{"formula": "rhombohedral CaSn4Se5", "sg": "R-3m, No. 166", "case": "shear strain of +2.4% between the [0001] and [11-20] directions", "xc": "PET-OMAD-S (machine-learned potential)", "energy difference ΔE with respect to the unstrained lattice [meV/atom]": 2.105, "shear stress σ_s [GPa]": 1.067}
{"formula": "Cd4MnPd5", "sg": "P4/mmm", "xc": "DFT-PBEsol", "remark": "not the ground state", "ΔE_f [eV per atom]": -0.36}